Simulation summary

PBEsol predicts that Mg at the Σ9 (114)[1-10] symmetric tilt grain boundary in fcc Ir (one solute atom per 1.25 nm²) (remark: only its sign in r2SCAN was checked against measurements; the parted cell's thin grains changed as it relaxed) has a change in ideal work of separation per segregant atom, Rice-Wang thermodynamic model, segregant remaining at its as-fractured site (negative if embrittling) of -0.01 eV. PBEsol with spin-orbit coupling predicts that 2D TaOFCl of NbOI2 type with alternating Cl–F bridge order and metal pairing across Cl (optimized from a polar starting geometry) (remark: not checked against measurements; it has no polar well) has a valence band maximum relative to the vacuum above (at X) of -5.260 eV and a CBM energy at the Y point referenced to the top-surface vacuum level of -4.624 eV. r2SCAN predicts that a Cr atom occupying a B lattice site (CrB) in cubic boron arsenide (lowest-energy structure taken separately for each charge) (remark: not checked against measurements) has a ΔV_rel (q = +1, EF = EV) of 15.6 Å3, an Ω_rel for q = +1 with EF at the conduction-band minimum of 14.5 Å3, a sensitivity of the defect formation energy to biaxial tensile strain in the (001) plane, charge state +1, electron chemical potential at the VBM of -211 meV/% and a slope of defect formation energy vs. tensile strain, uniaxial stress along [110], charge +1, Fermi level at the valence band edge of -104 meV/%. r²SCAN+rVV10 on r²SCAN geometries predicts that an added nickel atom in amorphous SiO2 of low density (q = +1, mean over supercells) (remark: not checked against measurements; the glass is a bond-switching model) has an energy barrier to migrate 10 Å from the most stable site of 0.90 eV. r2SCAN gives an O atom (bonded to 2 In and 1 Ga; 3.32 Å from the defect) at an O vacancy (charge 0; the missing O was bonded to 1 In, 1 Ga and 2 Zn; nearest metals Ga at 1.3 Å, Zn at 1.8 Å, Zn at 1.9 Å, In at 2.4 Å and In at 3.3 Å) in amorphous In-Ga-Zn oxide (In:Ga:Zn = 2:3:1) (remark: such values missed their lab check; a learned potential made the glass) a nuclear quadrupole coupling constant C_Q of ¹⁷O of 5.70 MHz and an EFG asymmetry parameter η of 0.64. r²SCAN+rVV10 predicts that acetylacetone (enol) adsorbed on Si(111), with one OH on each top Si atom (undissociated, 0.87 molecules/nm²) (remark: an idealized termination) has a net charge of the adsorbed species by Bader partitioning of 0.04 e and a VL shift upon adsorption of -0.49 eV. rev-vdW-DF2//r²SCAN+rVV10 gives the reaction Mn(CH3COO)* + Cl* + CH3COOH(g) → Mn(CH3COO)2* + HCl(g) at a top Mn atom (originally bonded to 5 Cl) on (10-14) surface of MnCl2 (cell area 1.58 nm²) (remark: not checked against measurements) a ΔE of ligand uptake of 0.20 eV. PBEsol on HSE06 geometries predicts that P on In's site in zinc-blende InP [F-43m] (charge +1, spin 1/2, about C3v symmetry, nucleus: P with 4 P at 2.28 to 2.61 Å, part of the defect, 2.61 Å from the atom with the most spin) (remark: its structure isn't quite that of the measured centre) has a net unpaired spin inside the atomic Voronoi polyhedron of 0.145 electrons. HISS predicts that a H interstitial (H(i)) in theta-aluminum oxide [C2/m] (total magnetic moment 0 μB for q = +1 and 1 μB for q = 0) (remark: one charge is never the lowest (negative U); the carrier changes its orbital on the way; such barriers missed their lab check, and real ones can be far lower) has a classical hole capture barrier at charge 0 from the configuration coordinate diagram of 0.22 eV. rev-vdW-DF2 predicts that an ordered monolayer of the phosphonic acid C4H11O3P (R-PO(OH)2 → RPO3H* + ½ H2, R = butyl) on bare (110)-oriented niobium surface (2-molecule cell, 5.21 molecules/nm²) (remark: this kind of calculation missed its lab check; such changes were mostly too negative) has a work function shift relative to the uncoated surface of -2.53 eV. r²SCAN ΔSCF gives a Ga atom (with a share of the trapped electrons; neighbours O at 1.86, 1.90 and 1.95 Å; nearest metal Zn at 2.40 Å; 4.0 Å from the defect) at interstitial H (charge -1; as a hydroxyl; nearest metals Zn at 2.4 Å, Ga at 2.4 Å, Zn at 2.4 Å, Zn at 2.6 Å and Ga at 3.2 Å) in amorphous Ga-Zn oxide (Ga:Zn = 1:1) (remark: not checked against measurements; a learned potential made the glass; metals trap two of the electrons; includes a lasting rearrangement of the glass; without the cell's charged background, about 0.2 eV higher per unit of positive charge) a Ga 2p XPS binding energy shift vs. the mean over Ga atoms in the defect-free film of -0.66 eV. r²SCAN ΔSCF on r²SCAN+rVV10 geometries gives an Al atom (in C2H5Al; bonded to C, and to 3 O of the surface) of the adsorbed product of the step O-H* + O-AlEt2* → (O)2AlEt* + C2H6 (earlier: AlEt3 monomer binds at O-H and loses Et as C2H6) on amorphous Ta2O5 bearing 4.7 OH groups per square nanometer (coverage = 0.79/nm2) (remark: not checked against measurements; one small patch, and a learned potential made the glass; the surface is metastable, as it has a lower form; the product may have lower forms) an Al 2p3/2 core-level shift relative to Al bonded to 3 C in gas-phase AlEt3 of -0.51 eV, an initial-state part of the Al 2p3/2 shift (relative to Al bonded to 3 C in gaseous AlEt3) of 0.55 eV and a final-state (screening) part of the Al 2p3/2 shift (relative to Al bonded to 3 C in gaseous AlEt3) of -1.06 eV. TASK gives an H interstitial near where pseudomorphic In0.5Ga0.5As meets the (001) face of InP (1.1 Å deep on the InP side of interface 1, q = +1 bonds to 1 P, q = -1 bonds to 2 In) (remark: one site in one model; a metastable level in HSE06; the same calculation in HSE06 missed its lab check) an ε(0/-1) − E_VBM, In0.5Ga0.5As of 0.37 eV. r2SCAN predicts that an In atom (with a share of the trapped electrons; neighbours O at 2.03, 2.18 and 2.26 Å; nearest metal In at 2.77 Å; 2.91 Å from the defect) at interstitial H (charge -1; as a hydroxyl; nearest metals In at 2.7 Å, In at 2.8 Å, In at 2.9 Å, In at 3.2 Å and In at 3.7 Å) in In2O3 in the amorphous phase (remark: such values missed their lab check, which had only other elements; a learned potential made the glass; metals trap two of the electrons, and in HSE06 such forms are almost never as stable as charge +1) has a quadrupole coupling constant C_Q of ¹¹⁵In of -398 MHz and an EFG asymmetry parameter η of 0.70. HSE06 predicts that a Ti atom occupying a Zn lattice site (TiZn) in inverse spinel zinc orthostannate [P4_122] (at the 4a Wyckoff position, CN = 6 (O), d_avg = 2.13 Å, Δμi = 0 for all exchanged species, referenced to the pure elements) (remark: a hybrid suits this metal reservoir poorly; not checked against measurements) has a formation energy ΔEf with the Fermi level at the center of the bandgap of -5.74 eV, a favored charge state for the Fermi level at the gap center of 2 e, a formation energy in the +2 charge state with the Fermi level at the valence band maximum of -9.05 eV and a formation energy in the +1 charge state with the Fermi level at the valence band maximum of -6.27 eV. r²SCAN+rVV10 predicts that a shorted capacitor of wurtzite Al0.67Sc0.33N (0001) between Ti-ended TiN(111) electrodes (8 cation planes thick, ordered alloy with zigzag chains of the rarer cation, rock-salt TiN strained to fit the film, abrupt single-domain model, with Pt in place of the metal of the electrode's first plane at its top interface, polarized toward the top interface, at the interface that the polarization points away from) (remark: not checked against measurements; the electrode is strained by up to 5.6%; an electrode reconstructed) has an areal density of N(film)–Ti(electrode) contacts of 25.3 per nm², a d_min(N_film–Ti_electrode) of 2.18 Å, a mean interfacial bond length between film N and electrode Ti of 2.29 Å, an areal density of Al(film)–Ti(electrode) contacts of 14.5 per nm², a d_min(Al_film–Ti_electrode) of 2.63 Å and a mean interfacial bond length between film Al and electrode Ti of 2.86 Å.